Computed values

SOGGA11 predicts that Be(Sn) in SnS₂ (#141) (1 in 8) has an energy of substitution of 2.0 eV.
r2SCAN+SOC gives Nb(Ge) in Cu₂GeTe₃ (#8) (1 in 5) (remark: doubtful: it includes the strain energy of another functional's geometry) an energy of substitution of 0.1 eV.
r2SCAN+rVV10 predicts that Ag substituting for Cu in Y2CuAl3 (P3m1) (1 in 4) has an energy of substitution of 0.0 eV.
PET-MAD-S 1.6 (machine-learned potential) gives Cs(K) in KAuBr₆ (#2) (1 in 4) an energy of substitution of -0.2 eV.
r2SCAN+rVV10 gives Si(Al) (site 4 of 4) in ordered Ga₀.₅Al₀.₅As₀.₈₇₅Sb₀.₁₂₅ (#8) (1 in 8) (remark: doubtful) an energy of substitution of 2.0 eV.
r2SCAN+rVV10 gives Lu(Te) (site 3 of 3) in α-As₂Te₃ (#12) (1 in 18) (remark: doubtful: it includes the strain energy of another functional's geometry) an energy of substitution of -1.7 eV.
r2SCAN-L gives Mn substituting for Ta in NiTa2O6 (P42/mnm) (1 in 8) (remark: doubtful: it includes the strain energy of another functional's geometry) an energy of substitution of 5.3 eV.
HSE06 gives Hg(Tl) in Tl₃TaS₄ (#217) (1 in 12) (remark: doubtful: it includes the strain energy of another functional's geometry) an energy of substitution of 1.7 eV.